Computed values

PBEsol predicts that a neutral Ni-site vacancy (V_{Ni}) (4-fold site) in AgNi3La2Si4 (P-4m2, tetragonal) (30-atom cell) has a density of states within about 0.4 eV of the Fermi level of 0.471 states/eV per atom.